Simulation summary

- amorphous SiO2 with 4.1 OH per nm², band of the symmetric C-H stretch of CH3 bonded to O (one mode per cell) at the reacting site after the step O-H* + SiMe3(OMe) → O-SiMe2(OMe)* + CH4, 1.5 nm² cell: rev-vdW-DF2 (remark: such values missed their lab check in r2SCAN+rVV10; one small patch, and a learned potential made the glass; the product may have lower forms) harmonic frequency 2936 cm-1
- hydroxylated (001) face of monoclinic-phase HfO2 with bridge-bonded OH at an areal density of 7.6 nm⁻², band of the O-H stretch of hydrogen-bonded OH bonded to two Hf (the lower in wavenumber of 2 such; one mode per cell) at the reacting site before the step O-H* + O-HfCl3* → (O)2HfCl2* + HCl (earlier: HfCl4 binds at O-H and loses Cl as HCl; one surface proton had also moved), cell covering 1.1 square nanometres: rev-vdW-DF2 (remark: such values missed their lab check in r2SCAN+rVV10) harmonic frequency 3000 cm-1
- hexagonal GaN, fluorine incorporated on the nitrogen sublattice paired with lithium incorporated on the gallium sublattice, charge 0, Cs symmetry, local vibrational mode: the highest of 6, mostly of atoms other than the defect's Li and F: PBEsol at r2SCAN's lattice (remark: may lie within the host's longitudinal optical band) ω_harm (72-site cell, 1 k-point) 742 cm-1
- bare Ir(111) surface, band of the torsion of CH3 bonded to N (mixed with the skeletal bend at Ir bonded to 9 Ir and N; skeletal bend at N bonded to two C and two Ir; one mode per cell) at the reacting site after the step SiMe3* → SiMe2* + Me* (earlier: SiMe3(NMe2) dissociates at its bond to NMe2), cell covering 1.0 square nanometres: PBEsol (remark: such values missed their lab check in r2SCAN+rVV10; the product may have lower forms) harmonic frequency 335 cm-1
- bare Ru(0001), band of the wag of H bonded to B and Ru (the lower in wavenumber of 2 such; one mode per cell) at the reacting site after the step BH3 → BH2* + H*, 1.0 nm² cell: PBEsol (remark: such values missed their lab check in r2SCAN+rVV10; the product may have lower forms) harmonic frequency 492 cm-1
- β-Si3N4(0001) with 6.0 NH2 and 6.0 NH per nm², band of the antisymmetric N-H stretch of weakly hydrogen-bonded NH2 bonded to Si (one mode per cell) at the reacting site before the step N-HfCl(NH2)2* + NH3 → N-Hf(NH2)3* + HCl (earlier: HfCl4 binds at N-H and loses Cl as HCl, then NH3 replaces the grafted group's Cl with NH2, releasing HCl (twice)), 1.5 nm² cell: PBEsol (remark: such values missed their lab check in r2SCAN+rVV10) harmonic frequency 3506 cm-1
- monoclinic ZrO2 (P21/c), nitrogen incorporated on the oxygen sublattice paired with yttrium incorporated on the zirconium sublattice, charge +3, at a 3-fold site of O, C1 symmetry, local vibrational mode: the highest of 2: HSE06 at r2SCAN's lattice (remark: its lab check passed, but had no case like this) harmonic vibrational frequency 1195 cm-1
- otherwise H-terminated Si(110), band of the umbrella of CH3 bonded to Si (one mode per cell) at the reacting site after the step Ga(CH3)3(g) → Ga(CH3)2* + CH3* (at two bonded surface atoms (bare Si and bare Si)), cell covering 1.3 square nanometres: r2SCAN+rVV10 (remark: the product may have lower forms) harmonic frequency 1244 cm-1, ν̃_harm with H replaced by ²H 970 cm-1
- 4H-SiC, aluminum incorporated on the silicon sublattice paired with a carbon vacancy, 4H polytype, charge -1, Cs symmetry, local vibrational mode: the only one, mostly of atoms other than the defect's Al, in a phonon gap: RPBE at r2SCAN's lattice (remark: its lab check passed, but had no case like this; the ground state's spin is unsure) harmonic vibrational frequency 687 cm-1
- ZrHfO4 (Pc), nitrogen incorporated on the oxygen sublattice paired with strontium incorporated on the hafnium sublattice, polar orthorhombic phase, Hf and Zr in alternate (001) planes, charge +2, at a 3-fold site of O, C1 symmetry, local vibrational mode: the 2nd highest of 2, an asymmetric O-N-O stretch: PBEsol at r2SCAN's lattice (remark: its lab check passed, but had no case like this) harmonic vibrational frequency 998 cm-1